Calculated properties

Compound, Space group, System, Functional, Calculated band gap [eV], lab value
wurtzite magnesium telluride, P63mc, (0001) plane strained biaxially by +3%, HSE06, 2.94, "unstrained MgTe (β, wurtzite, P63mc): band gap = 3.49 eV (direct)"
BaBi2O4, C2/m, pressure: 4.5 GPa, rVV10, 2.14, -
Ti3Ta3Si4, Amm2, -, SCAN, 0.00, -
ordered NbSe1.75S0.25, P3m1, -, r2SCAN+D3(BJ), 0.00, -
ordered CaAs0.25P2.75, P1, (100) plane strained biaxially by -2%, GW (G0W0@PBE), 1.76, -
Ti2VAg, P42/mmc, -, HISS, 0.00, -
BSH, P21/m, at the lattice parameters of BSF, HSE06+D3, 4.55, -
NaBiTi2O6 (sodium bismuth titanate), P4mm, -, TASK, 3.41, "Na0.5Bi0.5TiO3 (alloy, R3c): optical gap = 3.03 eV (ceramic, UV-visible)"
In6PSb2As3, C2, -, HSE06, 0.37, -
Cu2In2Sn, P-3m1, -, LDA, 0.00, -
Sc2InN3, Pmmm, -, SCAN0, 2.82, -
Li3H3As2, Pm, -, DD-r2SCANH, 3.28, -
SrLa2Cu, P4mm, on the lattice of SrLa2Ag, HSE06, 0.00, -
YScC, P2/m, +2.4% uniaxial strain along [010], r²SCAN, 0.00, -
zinc blende cadmium sulfide, -, (110) plane strained biaxially by +1%, DD-PBE0, 2.02, "unstrained CdS (zincblende, F-43m): band gap = 2.4 eV (300 K, direct)"
KLiBe2P2, P-3m1, -, r²SCAN, 1.71, -
SrTeF6, C2/m, -, WC, 4.43, -
BaCaBeSb2, Cmc21, (100) plane strained biaxially by -0.8%, HSE06, 0.62, -
CsNaZn2P2, P4mm, -, HSE06, 1.19, -
TaW, P4/nmm, -, HSE12s, 0.00, -
CsNaCdSe2, I-4m2, -, SCAN+rVV10, 1.75, -
ScAlN2, P4/mmm, "+2.4% biaxial strain in the (001) plane, other dimensions held", MGGAC, 1.51, -
NbVMn2, Fm-3m, at the lattice parameters of NbVMo2, LDA, 0.00, -
α-cristobalite SiO2, P41212, -, r2SCANh, 7.13, SiO2 (phase not stated): band gap = 9.0 eV (indirect)